compound & case & method & remark & work function [eV] \\
\hline
Ta4WS10 & sheet & DFT (PBE) & - & 5.83 \\
LiFeI$_{4}$ & free-standing 2D crystal & MS2 & - & 5.59 \\
Zr2SnSe6 & sheet & DFT-LDA & doubtful & 5.88 \\
SnCuO$_{2}$ & free-standing 2D crystal, uniaxial Δa/a$_{0}$ = -1.6%, with a the shortest lattice vector & DFT (PBE) & doubtful & 5.03 \\
GeSe$_{2}$ & free-standing 2D crystal & DFT (PBE) & doubtful & 5.64 \\
LuTaS$_{2}$Se$_{2}$ & free-standing 2D crystal, -0.5% in-plane biaxial strain & DFT (PBEsol) & doubtful & 5.69 \\
V$_{2}$Se$_{2}$Te & free-standing 2D crystal & DFT (PBEsol) & doubtful & 4.99 \\
MoS$_{2}$ & free-standing 2D crystal, +1% in-plane biaxial strain & DFT-LDA & - & 5.96 \\
TiPBr & free-standing 2D crystal, uniaxially strained in-plane by +3%, normal to a shortest lattice vector, remaining dimensions unchanged & DFT (PBEsol) & - & 5.43 \\
HfSnS$_{2}$Te$_{2}$ & free-standing 2D crystal, uniaxially strained in-plane by +3%, normal to a shortest lattice vector, remaining dimensions unchanged & RPBE & doubtful & 5.35 \\
SnAs$_{2}$Se$_{2}$Te$_{2}$ & free-standing 2D crystal, fixed SnSb$_{2}$Se$_{2}$Te$_{2}$ cell & rVV10 & doubtful & 5.06 \\
MoReS4 & sheet & r2SCAN+SOC & - & 4.55 \\
NbS$_{2}$ & free-standing 2D crystal & DFT-LDA & - & 5.55 \\
Mn$_{4}$Se$_{3}$Te & free-standing 2D crystal, uniaxial Δa/a$_{0}$ = +1.5% at fixed transverse dimensions, with a the shortest lattice vector & WC & doubtful & 4.10 \\
Hf$_{3}$TiSe$_{4}$Te$_{4}$ & free-standing 2D crystal, fixed Hf$_{3}$ZrSe$_{4}$Te$_{4}$ cell & DFT-LDA & - & 5.07 \\
TiSSe & free-standing 2D crystal & DFT-LDA & - & 5.70 \\
FeSe & sheet, +2% uniaxial strain along a shortest lattice vector & r2SCAN meta-GGA & doubtful & 4.51 \\
WMo3O12 & sheet, +2% uniaxial strain in its plane, at right angles to a shortest lattice vector & DFT-LDA & doubtful & 8.30 \\
Sn$_{2}$S$_{3}$Te & free-standing 2D crystal & DFT (PBE) & doubtful: the cells may differ in a second way, such as a distortion that only some of them made, so their differences needn't come from the stated change & 5.04 \\
Hf$_{4}$SeS$_{3}$Te$_{4}$ & free-standing 2D crystal, +1% in-plane biaxial strain & DFT (PBEsol) & doubtful & 4.69 \\
NbW$_{2}$S$_{5}$Se & free-standing 2D crystal & rev-vdW-DF2 & doubtful & 5.83 \\
WMoO6 & sheet, +2% biaxial strain in its plane & DFT (PBE) & doubtful & 8.61 \\
HfPbSe$_{2}$Te$_{2}$ & free-standing 2D crystal & HSEsol & doubtful: this k-mesh is coarse for a metal & 5.43 \\
TiGePTe$_{2}$ & free-standing 2D crystal & DFT (PBEsol) & doubtful & 4.92 \\
NiTe & sheet, +3.6% biaxial strain in its plane & RPBE & - & 4.33 \\
VAsCl & sheet, on the lattice of VAsBr & DFT (PBEsol) & doubtful & 5.04 \\
Cd2AsBr & sheet & PBE+D3(BJ) & doubtful & 4.47 \\
HgSiS$_{3}$ & free-standing 2D crystal & DFT (PBE) & doubtful & 5.08 \\
NbMoSe$_{4}$ & free-standing 2D crystal & vdW-DF-cx & - & 5.58 \\
HfTe5 & sheet, +3% biaxial strain in its plane & r2SCAN meta-GGA & doubtful & 4.68 \\
MnFeSSe & free-standing 2D crystal, uniaxially strained in-plane by -2.4%, normal to a shortest lattice vector & DFT (PBEsol) & doubtful & 4.46 \\
ZrSnSe$_{4}$ & free-standing 2D crystal, uniaxially strained in-plane by +4.8%, normal to a shortest lattice vector & DFT (PBEsol) & doubtful & 5.80 \\